Calculated properties

crystal & space group & theory & result \\
\hline
C$_{10}$H$_{12}$AgAsF$_{6}$N$_{4}$ & C2/c, #15 & r²SCAN+rVV10 shifted to the HSE06 gap & long-wavelength refractive index 1.72; high-frequency dielectric constant 2.97; real part of the complex refractive index at 589 nm 1.77; birefringence in the long-wavelength limit 0.324; 589 nm birefringence 0.370; Abbe value 22 \\
CaPb$_{2}$I$_{6}$ & R$\bar{3}$m, #166 & r²SCAN shifted to the HSE06 gap + SOC & long-wavelength refractive index 2.39; high-frequency dielectric constant 5.69; real part of the complex refractive index at 589 nm 2.69; birefringence in the long-wavelength limit 0.064; 589 nm birefringence 0.190; direct absorption edge (α = 1 μm⁻¹) 2.22 eV \\
CaGa$_{2}$Br$_{4}$ & C2/m, #12 & r²SCAN+rVV10 shifted to the HSE06 gap & long-wavelength refractive index 2.21; high-frequency dielectric constant 4.88; real part of the complex refractive index at 589 nm 2.36; birefringence in the long-wavelength limit 0.208; 589 nm birefringence 0.338; Abbe value 9.3 \\
LiZrRhGe & F$\bar{4}$3m, #216 & r²SCAN shifted to the HSE06 gap & long-wavelength refractive index 3.91; high-frequency dielectric constant 15.3; real part of the complex refractive index at 589 nm 4.70; direct absorption edge (α = 1 μm⁻¹) 2.58 eV; calculated offset of the absorption onset above the band gap 0.50 eV; direct absorption edge (α = 10 μm⁻¹) 2.65 eV \\
O1-NiO2 & P-3m1 & r²SCAN+U+rVV10 shifted to the HSE06 gap & long-wavelength refractive index 2.98; high-frequency dielectric constant 8.89; real part of the complex refractive index at 589 nm 3.38; birefringence in the long-wavelength limit 0.667; 589 nm birefringence 0.823; direct absorption edge (α = 1 μm⁻¹) 2.73 eV \\
BaHfSe3 & P-1 & r²SCAN+rVV10 shifted to the HSE06 gap & long-wavelength refractive index 3.09; high-frequency dielectric constant 9.53; real part of the complex refractive index at 589 nm 2.49; birefringence in the long-wavelength limit 0.550; 589 nm birefringence 1.103; direct absorption edge (α = 1 μm⁻¹) 0.65 eV \\
CsGa$_{2}$P$_{5}$O$_{16}$ & Pc, #7 & r²SCAN shifted to the HSE06 gap & long-wavelength refractive index 1.59; high-frequency dielectric constant 2.51; real part of the complex refractive index at 589 nm 1.60; birefringence in the long-wavelength limit 0.010; 589 nm birefringence 0.010; Abbe value 81 \\
LiPtF$_{5}$ & C2/c, #15 & r²SCAN shifted to the HSE06 gap & long-wavelength refractive index 1.68; high-frequency dielectric constant 2.81; real part of the complex refractive index at 589 nm 1.72; birefringence in the long-wavelength limit 0.116; 589 nm birefringence 0.176; direct absorption edge (α = 1 μm⁻¹) 3.48 eV \\
C$_{12}$H$_{18}$Cl$_{4}$N$_{2}$ & P$\bar{1}$, #2 & r²SCAN+rVV10 shifted to the HSE06 gap & long-wavelength refractive index 1.68; high-frequency dielectric constant 2.82; real part of the complex refractive index at 589 nm 1.70; birefringence in the long-wavelength limit 0.116; 589 nm birefringence 0.127; Abbe value 39 \\
Rb$_{2}$ReI$_{2}$Cl$_{4}$ & C2/m, #12 & r²SCAN+rVV10 shifted to the HSE06 gap & long-wavelength refractive index 1.97; high-frequency dielectric constant 3.89; real part of the complex refractive index at 589 nm 2.08; birefringence in the long-wavelength limit 0.182; 589 nm birefringence 0.252; Abbe value 8.9 \\
Sr2Ca3Bi4 & P21/c & r²SCAN+rVV10 shifted to the HSE06 gap & long-wavelength refractive index 4.00; high-frequency dielectric constant 16.0; real part of the complex refractive index at 589 nm 4.41; birefringence in the long-wavelength limit 0.353; 589 nm birefringence 0.428; direct absorption edge (α = 1 μm⁻¹) 0.35 eV \\
LiTlPuBr6 & P-31c & r²SCAN+rVV10 shifted to the HSE06 gap & long-wavelength refractive index 2.00; high-frequency dielectric constant 4.02; real part of the complex refractive index at 589 nm 2.19; birefringence in the long-wavelength limit 0.038; 589 nm birefringence 0.095; direct absorption edge (α = 1 μm⁻¹) 1.66 eV \\
MnUF$_{6}$·3H$_{2}$O & C2/c, #15 & r²SCAN+U shifted to the HSE06 gap & long-wavelength refractive index 1.54; high-frequency dielectric constant 2.36; real part of the complex refractive index at 589 nm 1.55; birefringence in the long-wavelength limit 0.038; 589 nm birefringence 0.042; Abbe value 51 \\
PmCrWO$_{6}$ & P$\bar{3}$1c, #163 & r²SCAN+U shifted to the HSE06 gap & long-wavelength refractive index 2.12; high-frequency dielectric constant 4.48; real part of the complex refractive index at 589 nm 2.18; birefringence in the long-wavelength limit 0.075; 589 nm birefringence 0.083; Abbe value 24 \\
KLaAg$_{2}$Sb$_{2}$ & P$\bar{3}$m1, #164 & r²SCAN+rVV10 shifted to the HSE06 gap & long-wavelength refractive index 3.57; high-frequency dielectric constant 12.7; real part of the complex refractive index at 589 nm 4.74; birefringence in the long-wavelength limit 0.769; 589 nm birefringence 1.717; direct absorption edge (α = 1 μm⁻¹) 1.30 eV \\
alpha-triphosphorus pentanitride & C2/c, #15 & r²SCAN shifted to the HSE06 gap & long-wavelength refractive index 1.90; high-frequency dielectric constant 3.61; real part of the complex refractive index at 589 nm 1.93; birefringence in the long-wavelength limit 0.093; 589 nm birefringence 0.097; Abbe value 43 \\
CsSrPS$_{4}$ & P2$_{1}$/m, #11 & r²SCAN+rVV10 shifted to the HSE06 gap & long-wavelength refractive index 2.04; high-frequency dielectric constant 4.17; real part of the complex refractive index at 589 nm 2.10; birefringence in the long-wavelength limit 0.044; 589 nm birefringence 0.053; Abbe value 24 \\
orthorhombic hexachloroethane & - & r²SCAN+rVV10 shifted to the HSE06 gap & long-wavelength refractive index 1.76; high-frequency dielectric constant 3.11; real part of the complex refractive index at 589 nm 1.79; birefringence in the long-wavelength limit 0.126; 589 nm birefringence 0.134; Abbe value 49 \\
C$_{24}$H$_{26}$N$_{4}$O$_{4}$ & P$\bar{1}$, #2 & r²SCAN+rVV10 shifted to the HSE06 gap & long-wavelength refractive index 1.81; high-frequency dielectric constant 3.29; real part of the complex refractive index at 589 nm 1.91; birefringence in the long-wavelength limit 0.556; 589 nm birefringence 0.742; direct absorption edge (α = 1 μm⁻¹) 3.34 eV \\
Fr3V3O8 & P-3m1 & r²SCAN+U shifted to the HSE06 gap & long-wavelength refractive index 2.01; high-frequency dielectric constant 4.04; real part of the complex refractive index at 589 nm 2.08; birefringence in the long-wavelength limit 0.057; 589 nm birefringence 0.081; direct absorption edge (α = 1 μm⁻¹) 3.43 eV \\
Fr$_{3}$RbS$_{2}$ & P$\bar{4}$m2, #115 & r²SCAN+rVV10 shifted to the HSE06 gap & long-wavelength refractive index 1.92; high-frequency dielectric constant 3.69; real part of the complex refractive index at 589 nm 2.02; birefringence in the long-wavelength limit 0.000; 589 nm birefringence 0.001; direct absorption edge (α = 1 μm⁻¹) 3.04 eV \\
double perovskite Ba2MgUO6 & - & r²SCAN shifted to the HSE06 gap & long-wavelength refractive index 1.99; high-frequency dielectric constant 3.96; real part of the complex refractive index at 589 nm 2.03; Abbe value 34; direct absorption edge (α = 1 μm⁻¹) 4.01 eV; calculated offset of the absorption onset above the band gap 0.07 eV \\
GaTeF & Pnnm, #58 & r²SCAN+rVV10 shifted to the HSE06 gap & long-wavelength refractive index 2.42; high-frequency dielectric constant 5.86; real part of the complex refractive index at 589 nm 2.59; birefringence in the long-wavelength limit 0.328; 589 nm birefringence 0.427; Abbe value 11 \\
RbSr$_{2}$Cr$_{2}$F$_{11}$ & I4/mmm, #139 & r²SCAN+U shifted to the HSE06 gap & long-wavelength refractive index 1.48; high-frequency dielectric constant 2.18; real part of the complex refractive index at 589 nm 1.48; birefringence in the long-wavelength limit 0.002; 589 nm birefringence 0.001; Abbe value 80 \\